Simulation summary

formula & space group & case & method & remark & formation energy E$_{f}$ [eV] \\
\hline
PdAu$_{6}$ & P4/mmm & neutral Pd vacancy (VPd), 28-atom supercell, Au-rich conditions & PET-MAD-S 1.6 (machine-learned potential) & - & 0.96 \\
Ga$_{2}$Al$_{3}$N$_{4}$P & R3m & neutral N vacancy (VN) (site 2 of 4), relative to the pure elements, supercell of 30 atoms & PET-OMAD-S (machine-learned potential) & - & 3.08 \\
Ta$_{2}$Nb$_{4}$CN$_{5}$ & C2/m & neutral Nb vacancy (VNb) (next to 6 N), relative to the pure elements, supercell of 36 atoms & r²SCAN+SOC & doubtful: it includes the strain energy of another functional's geometry & 2.15 \\
YFePdSi$_{2}$ & I$\bar{4}$m2 & neutral Fe self-interstitial (Fe$_{i}$), relative to the pure elements, supercell of 25 atoms & HSE06 & doubtful: it includes the strain energy of another functional's geometry & 3.94 \\